We ran HSE on ZrTiN2 (space group P-6m2) (remark: doubtful: it includes the strain energy of another functional's geometry) and found that its formation energy is -1.71 eV atom⁻¹.
When MgBi2O4 (space group C2/m) is calculated with r²SCAN, the lattice constant a is 10.31 Å, the unit-cell parameter b is 3.365 Å, the lattice parameter c is 6.701 Å, the density is 7.994 g cm⁻³, the mean NN distance is 2.100 Å and the β (conventional cell) is 115.2 °.
When NaAgFeBr4 (space group P2/m) is calculated with GGA-PBEsol, the mixing energy relative to Ag2FeBr4 and Na2FeBr4 in the Cmmm structure is 8.321 meV per atom, the Poisson's ratio (Voigt–Reuss–Hill average) is 0.318, the longitudinal wave speed cL in a polycrystal is 2.832 km s⁻¹, the vt (polycrystal) is 1.462 km s⁻¹ and the Debye temperature from elastic wave velocities is 163.4 K.
When AgTeF6 (space group Fm-3m) is calculated with LDA, the lowest zone-center optical phonon frequency (negative if imaginary) is -30.16 1/cm.
When SiGe (space group P21) (-1% uniaxial strain along [100]) is calculated with DD-r2SCANH, the theoretical minimum direct band gap is 1.356 eV.
When AgSnP (space group R3m) is calculated with PET-OMat-S+D3(BJ) (machine-learned potential), the lowest zone-center optical phonon frequency (negative if imaginary) is 49.02 1/cm.
We ran r²SCAN on CuSn3O4 (space group Amm2) and found that its average DOS within approximately ±0.2 eV of the Fermi level is 0.240 states/eV per atom.
When ScZrRh6 (space group P4/mmm) is calculated with PET-OMat-S (machine-learned potential), the lowest zone-center optical phonon frequency (negative if imaginary) is 114.7 1/cm.
We ran r²SCAN on MgHf2Ir3 (space group P4/mmm) and found that its mean atomic volume is 16.7 A^3/atom.
When WReS3Te (space group P3m1) is calculated with GGA-PBEsol, the average DOS within approximately ±0.2 eV of the Fermi level is 0.393 states/eV per atom.
We ran MACE-MPA-0 (machine-learned potential) on MgCdZn2Te4 (space group R3m) (remark: without LO-TO splitting) and found that its highest-frequency Γ mode without LO–TO splitting is 252 1/cm.
When open-framework Si (Si24) (space group Cmcm) (-0.8% uniaxial strain along [010]) is calculated with GGA-PBEsol (remark: without LO-TO splitting), the highest-frequency Γ mode without LO–TO splitting is 535 1/cm. Experimentally, unstrained Si (diamond, Fd-3m) has a highest zone-centre phonon of 15.56 THz (Raman spectroscopy).
We ran GGA-PBEsol on Ru4CoNi5 (space group P2/m) and found that its average DOS within approximately ±0.4 eV of the Fermi level is 1.381 states/eV per atom, its spin polarization near the Fermi level is -29.57 %, its Hill-averaged shear modulus GH is 121.2 GPa, its VRH-averaged elastic modulus E is 314.7 GPa, its maximum phonon frequency at Γ (simulation cell) is 282.2 1/cm and its largest on-site spin moment is 1.806 μB.
We ran HSE on Sc4InN5 (space group I4/m) and found that its theoretical bandgap is 1.99 eV.
We ran GGA-PBEsol on In3BP3Sb (space group P3m1) (on the lattice of Ga3BP3Sb) and found that its theoretical bandgap is 0.00 eV.
We ran r²SCAN on Ga2SnI6 (space group R3) and found that its theoretical bandgap is 2.29 eV.